DFT results

crystal  symmetry  theory  remark  result  experiment
mercury gold niobium fluoride Hg2AuNbF6  P-31m  r2SCAN+rVV10  -  formation energy -2.3 eV per atom  -
MoAs2Te2  P3m1  HSE  -  theoretical least direct gap 1.42 eV  -
1T-palladium ditelluride  -  r2SCAN+rVV10  -  exfoliation energy 39.0 meV/Å²; exfoliation energy without the dispersion term 18.5 meV/Å²  -
SnGeO3  R-3  r²SCAN  -  mean energy of the longitudinal polar phonons 70 meV  -
CuAl3P2S2  Pmn21  HSE  -  theoretical band gap 2.1 eV  -
KGe2H  P3m1  r²SCAN  -  density 3.55 g/cm³; energy above competing phases 5 meV/atom; cohesive energy 2.91 eV/atom  -
BaZrS3  I4/mcm  r2SCAN+rVV10  -  formation energy -2.2 eV per atom  -
InSb2S4Cl  C2/m  HSE06+D3  -  formation energy -0.6 eV per atom  -
manganese iron boride Mn2Fe3B4  Immm  r²SCAN  -  largest atomic moment 2.67 μB; magnetisation 1.76 T; size of the spin polarisation at Fermi level 7 %; lead of parallel spins over the best other order 41 meV per magnetic atom  -
KNaCd2P2  Pmma  rev-vdW-DF2  -  formation energy -0.3 eV per atom  -
YPaAl2C3  P21/m  r²SCAN  -  volume 14 Å³ per atom  -
BaSrSeS  R3m  a calculation of effective masses (r2SCAN on HSE06's structure, without spin-orbit coupling)  -  mean hole mass 0.98 mₑ; density-of-states mass of the electrons 1.05 mₑ; electron mass in the lightest direction 0.43 mₑ; electron mass in the heaviest direction 0.44 mₑ; electrons' distance to the next band at their edge 3.08 eV; density-of-states mass of the holes 1.80 mₑ  -
barium tantalum nitride Ba2TaN3  C2/c  r2SCAN+rVV10  -  formation energy -1.4 eV per atom  -
KBa2VO5  I4/mcm  r2SCAN+rVV10  -  formation energy -2.8 eV per atom  -
potassium palladium oxide K2PdO2  Immm  HSE  -  theoretical band gap 3.4 eV  -
TlTaBr5Cl3  P-1  r²SCAN  -  electronic permittivity 4.69  -
RhPS  Pca21  r²SCAN  -  magnetic moment 0.0 μB per atom  -
RbBr5  P63/mmc  r²SCAN  -  electronic permittivity by r2SCAN 6.40  -
magnesium titanium indium carbide MgTi4InC2  P-6m2  GGA-PBEsol  -  phonon-limited resistivity at 300 K along the best direction 12.93 μΩ cm; ratio of the highest to the lowest resistivity by direction 8.56; phonon-limited resistivity at 77 K by Ziman's formula 1.65 μΩ cm; rise of the phonon-limited resistivity with temperature at 300 K 0.42 % per K; Drude lifetime of the electrons at 300 K 22.1 fs; plasma energy in PBEsol 3.47 eV  -
cesium thallium tungsten oxide CsTlWO4  C2/c  r²SCAN  -  magnetic moment 0.0 μB per atom  -
calcium aluminum germanide CaAlGe  P63/mmc  r²SCAN  -  formation energy -0.5 eV per atom  -
rhombohedral ZIS  R3m  r2SCAN+rVV10  or more  hole mass in the heaviest direction 50 mₑ  -
Pb2OF2  P42/nmc  r2SCAN, of the electrons alone, at long wavelengths  -  refractive index 1.985; birefringence 0.047  -
Li4Ba2Cu5 intermetallic  R-3m  r²SCAN  -  cohesive energy 2.69 eV/atom  -
MgTeO4  Cmmm  r2SCAN+rVV10  -  magnetic moment 0.0 μB per atom  -
PtTeSe  P3m1  rev-vdW-DF2  -  volume 23 Å³ per atom  -
sodium calcium tantalum oxide NaCaTa2O6  Cmmm  r2SCAN+rVV10  -  magnetic moment 0.0 μB per atom  -
BiMgO(BO3)  Pnma  r2SCAN+rVV10  -  volume 11 Å³ per atom  -
copper titanium sulfide CuTiS2  R3m  r²SCAN  -  formation energy -1.1 eV per atom  -
Li11Si6As5Te22  C2  r2SCAN+rVV10  -  volume 28 Å³ per atom  -
copper germanium sulfide (Cu2GeS3)  Cmc21  r²SCAN  -  density 4.48 g/cm³; energy above competing phases 16 meV/atom; cohesive energy 3.82 eV/atom  Cu2GeS3 (cubic, F-43m): density = 4.45 g/cm³ (experimental, not X-ray)
lithium magnesium hydride Li2MgH4  I4/mmm  r2SCAN+rVV10  -  formation energy -0.3 eV per atom  -